compound  case  functional  remark  energy of segregation from the 8th to the 2nd atomic layer (negative when favoured) [eV]  segregation energy from the eighth atomic layer to the fourth atomic layer (between the dimer rows) (negative if favourable) [eV]  segregation energy from the eighth atomic layer to the fourth atomic layer (under a dimer row) (negative if favourable) [eV]  energy of the substituent in layer 6 relative to layer 8 (negative if favourable) [eV]
H-covered 3C-SiC(001)-2×1  neutral N atom on C's site, 1.52 nm² cell  HSE06-D3(BJ)//r²SCAN+rVV10  r2SCAN+rVV10 missed its lab check; its electronic state is in doubt  0.19  0.12  0.10  0.07